Calculated properties

| compound | symmetry | system | functional | remark | result |
|---|---|---|---|---|---|
| 4H-CSi | - | oxygen–scandium complex (OC–ScSi), at the h site of C and the k site of Si, spin moment 1 μB in charge state 0 and 0 μB in charge state -1 | HISS | such values missed their lab check | vertical emission energy for radiative electron capture at charge state 0 0.09 eV; vertical photoionization energy for electron emission from charge state -1 1.44 eV; classical (Franck-Condon) emission energy for radiative hole capture at charge -1 2.24 eV; vertical photoionization energy for hole emission from charge state 0 3.59 eV |
| bare tetragonal SrTiO3(001), TiO2-ended | - | ordered monolayer of the amine C8H19N (R-NH2 → RNH2*, R = octyl), 3.3 molecules/nm², 1 per cell | BEEF-vdW on rev-vdW-DF2 geometries | this kind of calculation missed its lab check; such changes were mostly too negative | work function shift relative to the uncoated surface, from the vacuum potential step in the absence of band bending -2.15 eV |
| ZrC | Fm-3m | dissolved Sn, rich limits set by the pure elements or spontaneous vacancies, ignoring other compounds | PBEsol on r²SCAN geometries | the same calculation in r2SCAN missed its lab check; this route is in doubt | Q (V_Zr mechanism, equilibrium, Zr-rich, from the most stable site) 10.97 eV; activation energy for Zr-vacancy-mediated diffusion at equilibrium under C-rich conditions, referenced to the most stable site 9.59 eV |
| Mo(PF3)6* dissociation to Mo(PF3)5* and PF3* on the silicon-terminated hexagonal MoSi2(10-11) surface | - | - | harmonic transition-state theory on optB88-vdW//rev-vdW-DF2 | the same calculation in rev-vdW-DF2 missed its lab check on barriers | base-10 logarithm of the reactive sticking coefficient at 300 °C -9.4 |
| clean β-Si3N4(0001) slab | - | C atom (bonded to 3 H and Al, and to Si of the surface) of intact adsorbed AlMe2(OiPr), surface concentration Γ = 0.67 nm⁻² | HSE06 ΔSCF on r²SCAN+rVV10 geometries | its lab check passed, but had no case like this; the surface is metastable, as it has a lower form; at best metastable, as a reacted form is lower | EB(C 1s) (adsorbate-free surface E_vac = 0, calibrated to one experimental line) 291.18 eV |
| F-covered Ir(111) (8.8 F atoms per nm² on the terrace) | - | etch step *IrF5 + *F → IrF6(g) (the Ir is an adatom, and takes F from the terrace), surface unit cell of 1.02 nm² | rev-vdW-DF2//r²SCAN+rVV10 | not checked against measurements; a lower path may exist; a structure isn't fully relaxed; its electronic state is in doubt; the path was followed in a higher electronic state | forward activation energy 1.45 eV; barrier for the reverse step, starting from the adsorbed products 0.87 eV |
| theta-Al2O3 | - | hafnium–hydrogen complex (Hf_Al–H_i), charge -1, spin 1/2, on the Al site with 6 O at a mean 1.93 Å, about Cs symmetry, nucleus: O with 3 Al at 1.77 to 1.82 Å, 3.48 Å from the atom with the most spin | PBEsol on HSE06 geometries | - | isotropic ¹⁷O hyperfine constant A_iso -71.8 MHz; anisotropic ¹⁷O hyperfine coupling constant b (A∥ = a + 2b) -7.66 MHz; CQ(¹⁷O) 3.25 MHz; net unpaired spin inside the atomic Voronoi polyhedron 0.056 electrons |
| amorphous In-Zn oxide (In:Zn = 2:1) | - | O atom (bonded to 3 In and 1 Zn; 3.93 Å from the defect) at interstitial H (charge -1; as H on metal; nearest metals In at 1.8 Å, In at 2.1 Å, In at 2.4 Å, Zn at 3.0 Å and Zn at 3.1 Å) | r2SCAN meta-GGA | not checked against measurements; a learned potential made the glass; usually not the lowest form at this charge; without the cell's charged background, about 0.2 eV higher per unit of positive charge; with the core hole its sign may differ | initial-state O 1s core-level binding energy shift relative to the O average in the defect-free film 0.40 eV; O 1s BE shift (initial state only, same atom, defective minus pristine) -0.18 eV |
| AlN | - | chromium incorporated on the aluminum sublattice (CrAl), 1 × 10^20 defects per cm^3, each with charge -1 and 4 unpaired electrons, no scattering by free carriers, mean over crystal directions | PBEsol (partly with r²SCAN force constants) + T-matrix and Boltzmann transport | the same calculation in r2SCAN missed its lab check on dopants that give free carriers; the defect's scattering is probably a little low; leaves out scattering by the defect's spin or reorientation; sensitive to a small gap between the defect's levels | lattice thermal conductivity (T = 300 K, boundary mean free path Λb = 20 nm) 27.5 W/m-K; lattice thermal conductivity (T = 300 K, boundary mean free path Λb = 100 nm) 54.8 W/m-K; lattice thermal conductivity (T = 300 K, boundary mean free path Λb = 1000 nm) 81.3 W/m-K |
| Nb diffusion along the Σ7 (21-30)[0001] symmetric tilt grain boundary in hcp Ru | - | - | RPBE | the same calculation in r2SCAN missed its lab check; may depend on the cell's width | Em^[0001] (Nb interstitial/interstitialcy) 2.07 eV; Em^[4-510] (Nb interstitial/interstitialcy) 3.55 eV |
| amorphous 2:3:1 indium-gallium-zinc oxide | - | O atom (bonded to 3 Ga; 2.45 Å from the defect) at an O vacancy (charge 0; the missing O was bonded to 2 Ga and 1 Zn; nearest metals Ga at 0.9 Å, Ga at 2.0 Å, Zn at 2.2 Å, Zn at 2.9 Å and Ga at 3.2 Å) | HSE06 on r²SCAN geometries | such values missed their lab check; a learned potential made the glass; includes a lasting rearrangement of the glass | electric quadrupole coupling constant C_Q of the O-17 nucleus 5.52 MHz |
| wurtzite Al0.67Sc0.33N(0001) film sandwiched between two Mo(110) electrodes under short-circuit boundary conditions | - | 8 cation planes thick, ordered alloy with zigzag chains of the rarer cation, bcc Mo strained to fit the film, abrupt single-domain model, with 1/3 N removed for each outermost cation at its top interface, polarized away from the top interface | PBEsol on r²SCAN+rVV10 geometries | the same calculation in HSE06 missed its lab check | Φn (P pointing away from the interface) 0.62 eV; n-type Schottky barrier with polarisation pointing towards the interface 1.20 eV; EF − EV at the interface that the polarisation points away from 2.23 eV; hole Schottky barrier height with polarization pointing toward the interface 1.65 eV |
| amorphous Ga-Zn oxide (Ga:Zn = 1:5) | - | Zn atom (bonded to 4 O at 1.93 to 2.00 Å), defect-free, quenched sample 7 | LAK on r²SCAN geometries | such values missed their lab check; a learned potential made the glass | C_Q (e²qQ/h) of ⁶⁷Zn 21.5 MHz |
| AlFe | Pm-3m, no. 221 | pure shear stress on the (112) plane in the [-1-11] direction | r2SCAN meta-GGA | a lower, probably false magnetic state was set aside; run without spin, though a magnetic state lies lower at the highest stress; past the first instability in r2SCAN | strain normal to the shear plane at 10.5% shear strain 1.9 %; strain normal to the shear plane at 14% shear strain 2.6 %; strain normal to the shear plane at 17.5% shear strain 3.3 %; strain normal to the shear plane at 21% shear strain 3.9 %; strain normal to the shear plane at 24.5% shear strain 4.5 %; strain normal to the shear plane at 25.6% shear strain 4.6 % |
| amorphous 1:1:4 indium-gallium-zinc oxide | - | O atom (bonded to 4 Zn; 2.80 Å from the defect) at an O vacancy holding one H (charge -1; as H on metal; the missing O was bonded to 1 In and 2 Zn; nearest metals Zn at 1.6 Å, Zn at 1.8 Å, In at 1.8 Å, In at 2.8 Å and Zn at 2.8 Å) | HSE06 on r²SCAN geometries | such values missed their lab check; a learned potential made the glass; metals trap two of the electrons, and in HSE06 such forms are almost never as stable as charge +1 | electric quadrupole coupling constant C_Q of the O-17 nucleus -3.28 MHz |
| aluminum diffusion in bulk body-centered cubic molybdenum | - | - | DFT (PBEsol) | the same calculation in r2SCAN missed its lab check | substitutional Al energy relative to the most stable Al site there 0.00 eV; energy of the Al_Mo–V_Mo pair relative to the most stable Al state there 2.89 eV |
| one H atom on free-standing monolayer 1H-MoS2 with O in place of one S of the upper face | - | - | r²SCAN+rVV10 | barely checked against measurements | atomic binding energy at the strongest binding site (free-atom reference, exothermic positive) 1.35 eV; adsorption energy referenced to ½ H2, at the deepest site 0.98 eV; lowest-energy-site energy relative to adsorption on the pristine layer -0.59 eV |
| amorphous SiOCN with 11 at.% H (Si40O40N18C10H14 model) | - | reaction Si-C + CH3OH → Si-OCH3 + H-C of one molecule with one Si-C bond, averaged over 3 representative bonds | r²SCAN+rVV10 | barely checked against measurements; the glass is a bond-switching model; probably about 0.2 eV too low, to judge by coupled cluster on molecules | ETS (vs. free gas + empty glass) 2.24 eV; activation energy relative to the molecule's lowest-energy state next to the bond 2.79 eV |
| WOF4(ads) on Si-terminated t-WSi2(112) (O precoverage = 12.1 nm⁻²) | - | 1.24 nm² surface supercell | rev-vdW-DF2 | this method missed its lab check on clean surfaces; the surface itself rearranges; an adsorbed state may be short-lived; it may split as it lands; may include a further rebuilding of the surface | surface binding energy of the adsorbate, Eb (negative if bound) -0.60 eV; weakening of adsorption relative to the clean surface (positive if weaker) -0.04 eV |
| zinc-blende SiGe | F-43m | Au on Si's site, an ordered alloy, charge +1, spin 1, about C1 symmetry, nucleus: Ge with 3 Si at 2.39 to 2.40 Å and 1 Au at 2.50 Å, 2.5 Å from the atom with the most spin | HSE06 hybrid DFT | the ground state is unsure | net unpaired spin inside the atomic Voronoi polyhedron 0.260 electrons; integrated s spin density inside the atomic PAW sphere 0.014 electrons; local p-channel spin population (PAW-sphere projection) 0.137 electrons; integrated d spin density inside the atomic PAW sphere 0.003 electrons |
| H-covered Si(001)-2×1, strained by +1.5% in its plane | - | reaction Si3H8(g) + H* → SiH3* + Si2H6(g) (exchange with a surface group; the molecule's Si atom gives one of its own H atoms to the leaving group, and takes the surface's) at a surface Si atom, 2.44 nm² cell | transition-state theory on r²SCAN+rVV10 | not checked against measurements | log10 of the rate constant in s⁻¹ from the adsorbed state at 800 °C 4.1; log10 of the rate constant in s⁻¹ from the adsorbed state at 1000 °C 5.6 |
| Y-doped InP (F-43m, 3.1×10²⁰ cm⁻³, 1.56% of In sites substituted) | - | regular array of uncharged dopant atoms, r2SCAN+rVV10-optimized cell of the undoped host, spin-orbit effects omitted | LAK on r²SCAN geometries | not checked against measurements | number of free charge carriers in the host bands per impurity atom 0.00 |
| β-phase ZrF4(100) | - | ligand transfer F* + SiHCl(CH3)2 → Cl* + SiHF(CH3)2, which hands Cl to a top Zr atom (originally bonded to 6 F), surface unit cell of 1.54 nm² | rev-vdW-DF2//r²SCAN+rVV10 | r2SCAN+rVV10 missed its lab check on barriers; a more strongly bound state lies off this path | overall barrier including desorption (largest rise from any state to a later one) 0.82 eV |
| cyclo[CH(SiH2)CHCHCHCH]* -> (Cp)* + SiH2* on Co/Si-terminated CoSi2(110) | - | - | optB88-vdW//rev-vdW-DF2 | the same calculation in rev-vdW-DF2 missed its lab check | energy barrier for the surface reaction from the adsorbed initial state 0.75 eV |